Ba8Bi4O17 (space group I4mm) by r2SCAN => hole effective mass mh* in the (001) plane 0.50 m_e
AlH6KMg (space group P312) by r2SCAN => hole effective mass mh* in the (001) plane 3.2 m_e, hole effective mass along [001] 3.1 m_e
Li2O6PdRh2 (space group C2/m) by r2SCAN => hole effective mass at 2° from the a* axis 4.7 m_e, m*h,b 9.1 m_e, effective mass of holes at 2° to the c-axis 12 m_e
C4H4F3LiO6S (space group P21/c) by r2SCAN+rVV10 => mh* at 19° from [10−1] 4.6 m_e, hole effective mass at 35° from the a* axis 7.2 m_e, m*h,b 8.8 m_e